Crystal & Space group & Case & Functional & Remark & Result \\
\hline
Ag6CrO8Si & R3 & - & PET-OMat-S (machine-learned potential) & - & mean atomic volume 15.3 Å^3/atom \\
hexagonal AuMg$_{3}$ & P6$_{3}$/mmc & +1.6% (0001) biaxial strain, out-of-plane dimension fixed & GGA-PBEsol & - & DOS near E$_{F}$ (about ±0.2 eV) 0.316 states/eV per atom; E(ε) − E(0) 4.701 meV/atom; ⟨σ$_{∥}$⟩ (tension positive) 2.427 GPa \\
rhombohedral WTiLi$_{2}$O$_{6}$ & R3 & - & GGA-PBE & - & hole conductivity effective mass (directional harmonic mean) 1.929 m₀ \\
tetragonal ordered TlCl$_{0.5}$I$_{0.5}$ & P4/mmm & - & GGA-PBE & without LO-TO splitting & top zone-centre optical mode 67 cm⁻¹ \\
tetragonal InBP$_{2}$ & P$\bar{4}$m2 & - & GGA-PBE & - & lowest q = 0 optical phonon frequency ν$_{opt}$ (minus sign if imaginary) 114.8 cm⁻¹ \\
orthorhombic InSbPAs & Pmm2 & - & WC & - & heat of formation 0.00 eV/atom \\
rhombohedral SrPbF$_{4}$ & R$\bar{3}$m & - & GGA-PBEsol & - & C$_{33}$ 111.2 GPa; C$_{44}$ 30.56 GPa; ν$_{H}$ 0.331; longitudinal sound speed in the polycrystalline material 4.279 km s⁻¹; transverse elastic wave velocity in the polycrystal 2.150 km s⁻¹; Debye temperature from elastic wave velocities 281.8 K \\
tetragonal AlGa$_{2}$N$_{3}$ & I$\bar{4}$m2 & - & GGA-PBE & - & C$_{33}$ 258.5 GPa; C$_{44}$ 153.8 GPa; ν$_{H}$ 0.248; hardness (Vickers, empirical estimate) 16.29 GPa; longitudinal sound speed in the polycrystalline material 7.973 km s⁻¹; transverse elastic wave velocity in the polycrystal 4.614 km s⁻¹ \\
trigonal AlScBN$_{3}$ & P3m1 & using the GaAlBN$_{3}$ cell parameters & AM05 & - & theoretical band gap E$_{g}$ 2.68 eV \\
monoclinic ordered ZrTa$_{0.5}$Nb$_{0.5}$N$_{2}$ & P2/m & under an applied pressure of 8 GPa & GGA-PBE & - & mean atomic volume 11.0 Å^3/atom \\
orthorhombic Ga$_{2}$Nb$_{3}$Zr$_{3}$ & Pmm2 & - & GGA-PBEsol & - & mean atomic volume 18.3 Å^3/atom \\
orthorhombic ordered W$_{0.5}$Mo$_{0.5}$ & Ama2 & -1.2% uniaxial strain parallel to [010] & r²SCAN & - & E(ε) − E(0) 2.110 meV/atom; uniaxial stress σ (positive in tension) -3.411 GPa \\